NiMn<sub>2</sub>O<sub>8</sub> [P-3, trigonal], isolated sheet, 2L
functional: r²SCAN
electron affinity (EA): 7.11 eV

ZrGeO<sub>4</sub>(010) surface [P2<sub>1</sub>/c, monoclinic], 9.3 Å thick film
functional: HSE06
electron affinity (EA): 4.08 eV

ZrIn<sub>2</sub>I<sub>6</sub> [R-3, rhombohedral], isolated sheet, 1L nanosheet
functional: r²SCAN
electron affinity (EA): 4.13 eV

Li<sub>2</sub>CN<sub>2</sub>(100) surface [I4/mmm, tetragonal], 3.7 Å thick film
functional: PBE0@PBE
electron affinity (EA): 0.90 eV

PdN<sub>2</sub>O<sub>6</sub>, isolated sheet
functional: LDA
electron affinity (EA): 5.74 eV

Zn<sub>2</sub>CdS<sub>2</sub>Se(10-10) surface [P6<sub>3</sub>mc, hexagonal], 3.4 Å thick film
functional: vdW-DF3-opt2
electron affinity (EA): 3.86 eV

beta-ZrBaF<sub>6</sub>(110) surface, 9.5 Å thick film
functional: BEEF-vdW
electron affinity (EA): 2.22 eV

ZnBeS<sub>2</sub>(11-20) surface [Cm, monoclinic], 5.4 Å thick film
functional: PBEsol
electron affinity (EA): 4.03 eV

ordered Ge<sub>0.4</sub>Si<sub>0.6</sub>(001) surface [C2/c, monoclinic], 15.5 Å thick hydrogen-passivated film
functional: mTASK
electron affinity (EA): 3.00 eV

CaCsSbCl<sub>6</sub>(11-20) surface [P312, trigonal], 3.5 Å thick film
functional: HSE12
electron affinity (EA): 3.70 eV

AgS<sub>2</sub> [Fmmm, orthorhombic], isolated sheet, 2L
functional: HSE06+D3(BJ)
electron affinity (EA): 5.41 eV

Sn3S4Se2, neutral S-on-Se antisite in a sheet, 36-atom cell
functional: HSE12
remark: doubtful
electron affinity (EA): 4.83 eV

ScTlGeCl6, (11-20) film, about 10 Å thick (on the ordered crystal's own axes)
functional: r²SCAN
electron affinity (EA): 3.59 eV

AgNaC<sub>2</sub>(110) surface [P4/mmm, tetragonal], 13.1 Å thick film
functional: TASK
electron affinity (EA): 2.75 eV

OsLaRa<sub>2</sub>O<sub>6</sub>(110) surface [Fm-3m, cubic], 6.1 Å thick film
functional: PBEsol
remark: not the ground state
electron affinity (EA): 2.65 eV

SnTe5 [P2/m], (100) surface, 5.5 Å film
functional: LDA
electron affinity (EA): 5.69 eV